Simulation summary

Task: estimate the r2SCANh result for NaAu₃Ga₄S₈ (P1, triclinic).
Answer: formation energy -0.70 eV/atom

Q: What does r2SCAN+D4 give for TaGe2P4 (R3m)?
A: The formation energy is -0.25 eV/atom.

Task: estimate the DFT-r2SCAN result for Mg₂CdGa (I4/mcm, tetragonal).
Answer: formation energy -0.05 eV/atom

Task: estimate the DFT-r2SCAN result for Na₂InIrS₄ (P4₁22, tetragonal).
Answer: formation energy -0.97 eV/atom

Task: estimate the DFT-r2SCAN result for MoAl₃ (Immm, orthorhombic).
Answer: formation energy -0.31 eV/atom

Task: estimate the DFT-PBEsol result for TiTc₂Ga (Fm3̄m, cubic).
Answer: formation energy -0.28 eV/atom

Task: estimate the DFT-r2SCAN result for Hf2GeSiTe2 (P-4m2).
Answer: formation energy -0.77 eV/atom

Task: estimate the DFT-PBEsol result for HfTi₅GaBiH₂ (P4/mmm, tetragonal).
Answer: formation energy -0.36 eV/atom

Task: estimate the r2SCAN+rVV10 result for Zn₇BeTe₈ (F4̄3m, cubic).
Answer: formation energy -0.52 eV/atom

Task: estimate the DFT-HSE06 result for Pb4La2O7 (P-1).
Answer: formation energy -1.99 eV/atom

As measured, Al2O3 (phase not stated) has a formation enthalpy of -1676 kJ/mol, or -3.474 eV/atom (298.15 K).
Task: estimate the DFT-r2SCAN result for Al₂O₃ (Pbcn, orthorhombic).
Answer: formation energy -3.21 eV/atom

Task: estimate the DFT-r2SCAN result for ScNb₂N₃ (R3̄m, rhombohedral).
Answer: formation energy -1.68 eV/atom

Q: What does r2SCAN+U give for Mn₄Ti₃Ge₅O₂₀ (P1̄, triclinic)?
A: The formation energy is -2.33 eV/atom.

Task: estimate the DFT-HSE06 result for Ba₈SrO₉ (I4/mmm, tetragonal).
Answer: formation energy -2.57 eV/atom

Task: estimate the DFT-r2SCAN result for Li₃Mn₃Ge₂ (P4̄m2, tetragonal).
Answer: formation energy -0.25 eV/atom

Task: estimate the DFT-r2SCAN result for Ba3CoN3 (P63/m).
Answer: formation energy -0.62 eV/atom

Q: What does DFT-r2SCAN give for Ti6Sn7O26 (P-421m)?
A: The formation energy is -2.52 eV/atom.

Task: estimate the DFT-r2SCAN result for AcAlN2 (P212121).
Answer: formation energy -1.42 eV/atom

Q: What does r2SCAN+rVV10 give for Cu₂ZnNiTe₄ (I4̄2m, tetragonal)?
A: The formation energy is -0.14 eV/atom.

Q: What does r2SCAN+rVV10 give for ordered K₁.₅Na₁.₅Bi (P4/nmm, tetragonal)?
A: The formation energy is -0.53 eV/atom.

Q: What does DFT-r2SCAN give for Al₃B (P3̄m1, trigonal)?
A: The formation energy is 0.01 eV/atom.

Q: What does r2SCAN0 give for Cs₂Ge₄O₉ (P2₁2₁2₁, orthorhombic)?
A: The formation energy is -1.89 eV/atom.

Q: What does DFT-r2SCAN give for TlSbTe2 (R-3m)?
A: The formation energy is -0.25 eV/atom.

Task: estimate the rev-vdW-DF2 result for In2Sb2B3N3Te6 (P3).
Answer: formation energy -0.60 eV/atom

Task: estimate the r2SCAN+U result for Zn2MnO3 (Cc).
Answer: formation energy -1.78 eV/atom

Task: estimate the r2SCAN+rVV10 result for ordered Mg₀.₅Cd₀.₅Sb₂ (F222, orthorhombic).
Answer: formation energy -0.13 eV/atom

Task: estimate the HSEsol result for Be₃V₂O₈ (C2, monoclinic).
Answer: formation energy -2.54 eV/atom

Task: estimate the r2SCANh result for GaGeAs (P4₁2₁2, tetragonal).
Answer: formation energy -0.22 eV/atom

Task: estimate the DFT-r2SCAN result for Ta₃Co₂₀B₆ (Fm3̄m, cubic).
Answer: formation energy -0.23 eV/atom

Task: estimate the r2SCAN+rVV10 result for HgCd₂ZnSe₄ (Pmn2₁, orthorhombic).
Answer: formation energy -0.62 eV/atom

Q: What does DFT-r2SCAN give for CuAu₃Ga₂Al₂Te₈ (P4̄, tetragonal)?
A: The formation energy is -0.33 eV/atom.

Task: estimate the DFT-r2SCAN result for ZnGa₂N₂ (R3̄m, rhombohedral).
Answer: formation energy -0.17 eV/atom